{"compound": "SrAu4In", "space_group": "F-43m", "method": "r²SCAN", "volume [Å³/atom]": 21.3}